1. tetragonal LaNi2In2 (P4/nmm), (100) face, spin polarisation off: r2SCAN surface energy σ 1.09 J m-2
2. trigonal Ag3In2 (P-3m1), (11-22) face: r2SCAN (remark: perhaps lowered by a distortion) surface energy σ 0.44 J m-2
3. hexagonal lithium iodide, (11-20) face: r2SCAN+rVV10 surface energy σ 0.22 J m-2
4. tetragonal MnCo2Ga4 (P4/mmm), (101) face: r2SCAN surface energy σ 1.50 J m-2
5. monoclinic Zn2Al2S5 (C2), (30-1) face: r2SCAN surface energy σ 0.62 J m-2
6. Sr2CaWO6 (P21/c), (10-2) surface: r2SCAN+rVV10 surface energy σ 1.39 J m-2
7. orthorhombic Sr2Au5Zn5 (Pmmm), (012) face: r2SCAN surface energy σ 0.91 J m-2
8. orthorhombic Sc3TaN4 (Cmmm), (010) face: r2SCAN surface energy σ 1.54 J m-2
9. Co3Ni13 (Amm2), (001) surface: r2SCAN+rVV10 surface energy σ 2.57 J m-2
10. tetragonal Cs2Rb4O (I4/mmm), (107) face: r2SCAN surface energy σ 0.09 J m-2
11. orthorhombic Sc3AlSi2 (Cmcm), (010) face: r2SCAN surface energy σ 1.12 J m-2
12. tetragonal Ag2MgSiTe4 (I-4), (110) face: r2SCAN+rVV10 surface energy σ 0.52 J m-2
13. monoclinic niobium(III) oxide (Nb2O3) (C2/c), (100) face: r2SCAN surface energy σ 1.36 J m-2
14. HfPd15Sn4 (P4/mmm), (112) surface: r2SCAN+rVV10 surface energy σ 1.91 J m-2
15. Li2ZnSnTe4 (I-42m), (213) surface: r2SCAN surface energy σ 0.38 J m-2
16. rhombohedral Ca3Nb2O8 (R-3m), (11-20) face: r2SCAN surface energy σ 0.76 J m-2
17. monoclinic Cu2Al2Te3S (C2), (110) face: r2SCAN surface energy σ 0.39 J m-2
18. triclinic Cu2ZnSiTe3S (P1), (100) face: r2SCAN surface energy σ 0.40 J m-2
19. MnCoAl2 (P4/mmm), (102) surface: r2SCAN surface energy σ 1.94 J m-2
20. monoclinic AgFeCl5 (C2/c), (1-11) face: r2SCAN+rVV10 surface energy σ 0.20 J m-2
21. HoAu3Ga7 (R-3c), (20-25) surface: r2SCAN+rVV10 surface energy σ 1.31 J m-2
22. monoclinic dithallium tritelluride (Tl2Te3) (C2/c), (11-1) face: r2SCAN surface energy σ 0.17 J m-2
23. hexagonal tantalum nitride (TaN) (P-62m), (10-10) face: r2SCAN surface energy σ 3.28 J m-2
24. cubic Cu4(SO4)Te (P213), (211) face: r2SCAN (remark: may be polar) surface energy σ 0.37 J m-2